DFT results

| Crystal | Space group | Functional | Result |
|---|---|---|---|
| double perovskite La2MgTiO6 | - | DFT-r2SCAN | nearest neighbours (Ti–O) 1.96 Å; nearest neighbours (Mg–O) 2.07 Å; nearest neighbours (La–O) 2.40 Å |
| BaSr2Al4 | Immm | DFT-r2SCAN | nearest neighbours (Al–Al) 2.64 Å; nearest neighbours (Sr–Al) 3.45 Å; nearest neighbours (Ba–Al) 3.67 Å |
| V2O3F | C2 | r2SCAN+U | nearest neighbours (V–O) 1.74 Å; nearest neighbours (V–F) 2.01 Å |
| Nb2Fe3Ni | R-3m | DFT-r2SCAN | nearest neighbours (Fe–Fe) 2.40 Å; nearest neighbours (Fe–Ni) 2.43 Å; nearest neighbours (Nb–Ni) 2.81 Å |